First-principles data

Task: estimate the r2SCAN molecular dynamics result for one impact of a neutral 25 eV Kr atom on clean (0001)-oriented ruthenium surface (0 K slab, normal-incidence trajectory whose line lies 0.77 Å from one Ru at the top and 1.30 Å from another Ru 2.0 Å under the top) (remark: one trajectory, not a mean).
Answer: maximum depth d_max of Kr below the topmost host atom (negative above it) -1.11 Å, closest-approach distance r_min of the projectile to any ruthenium atom 1.70 Å and maximum recoil energy E_r,max of Ru slab atoms 11.17 eV